Computed values

According to r²SCAN, orthorhombic Pt5Cd [Cmmm] has an energy of formation of -0.2 eV/atom.
According to PET-OMAD-S (machine-learned potential), half-Heusler ScPtBi has an energy of formation of -1.0 eV/atom.
At the SCAN+rVV10 level, hexagonal Rb2Ag2SeTe [P-6m2] shows an energy of formation of -0.7 eV/atom.
According to MS2, Ta2TiAl9 [Fmmm] (remark: doubtful: it includes the strain energy of another functional's geometry) has an energy of formation of -0.4 eV/atom.
According to WC, GaAl2BSb4 [Pmm2] has an energy of formation of 0.1 eV/atom.
According to r²SCAN, BaPt4O8 [R-3m] has an energy of formation of -0.8 eV/atom.
According to TM, CdY3N [Pm-3m] has an energy of formation of -0.9 eV/atom.
At the LDA level, monoclinic W2TiS5Te [Cm] (remark: doubtful: it includes the strain energy of another functional's geometry) shows an energy of formation of -0.9 eV/atom.
According to r2SCAN+D3(BJ), SbTaO4 [I41/a] (remark: doubtful: it includes the strain energy of another functional's geometry) has an energy of formation of -2.2 eV/atom.
At the PET-OMat-S (machine-learned potential) level, hexagonal RbY2TlTe4 [P-6m2] shows an energy of formation of -1.2 eV/atom.
At the r2SCAN+rVV10 level, NbTiGe [I4/mmm] (remark: doubtful: it includes the strain energy of another functional's geometry) shows an energy of formation of -0.6 eV/atom.
At the MACE-MPA-0 (machine-learned potential) level, Ti2CSn [R-3m] shows an energy of formation of -0.7 eV/atom.
At the rev-vdW-DF2 level, Sr2CaSSe2 [C2/c] (remark: doubtful: it includes the strain energy of another functional's geometry) shows an energy of formation of -2.2 eV/atom.
At the SCAN+rVV10 level, TiS [P63/mmc] shows an energy of formation of -1.7 eV/atom. When it is measured, the formation enthalpy is -1.4093 eV/atom (NiAs type, 298 K).
According to r²SCAN, orthorhombic HgZn2Te3 [C222_1] has an energy of formation of -0.4 eV/atom.
According to AM05, RaTe2 [C2/c] has an energy of formation of -1.1 eV/atom.
According to HSE06, tetragonal Cd2La2Sb2N [I4/mmm] has an energy of formation of -0.7 eV/atom.
At the r2SCAN+D3(BJ) level, orthorhombic La2HfN [Immm] shows an energy of formation of -0.8 eV/atom.
At the PET-OMAD-S (machine-learned potential) level, rhombohedral Li4SrSb2 [R-3m] shows an energy of formation of -0.8 eV/atom.
According to LDA, rhombohedral CaCd2ZnSe4 [R3m] has an energy of formation of -0.8 eV/atom.
At the PBEsol level, cubic Cs2NaScH6 [Fm-3m] shows an energy of formation of -0.3 eV/atom.
According to PBEsol, rhombohedral Hf2TaCN [R3m] has an energy of formation of -1.1 eV/atom.
At the SCAN level, hexagonal MoVS4 [P-6m2] (remark: doubtful: it includes the strain energy of another functional's geometry) shows an energy of formation of -1.0 eV/atom.
According to mBEEF, orthorhombic FrK4Br5 [Immm] has an energy of formation of -2.0 eV/atom.
At the r²SCAN level, tetragonal TaMoW6 [P4/mmm] shows an energy of formation of -0.1 eV/atom.
According to HSE06, tetragonal Ta2Mo4CrWN4 [I4mm] has an energy of formation of -0.6 eV/atom.
At the r2SCAN+SOC level, rhombohedral Ga4BP4Sb [R3m] shows an energy of formation of -0.2 eV/atom.
According to PBEsol, SrCu2GeSi [I4mm] has an energy of formation of -0.4 eV/atom.
At the PBEsol level, tetragonal Ag2Cu [P4/nmm] shows an energy of formation of 0.0 eV/atom.
According to HSE06, orthorhombic ZrPtZn2 [Cmcm] (remark: doubtful: it includes the strain energy of another functional's geometry) has an energy of formation of -0.7 eV/atom.
At the PBEsol level, hexagonal Hf4SiC2As [P-6m2] shows an energy of formation of -0.9 eV/atom.
According to PBEsol, monoclinic Li4HfPtO6 [C2] has an energy of formation of -2.1 eV/atom.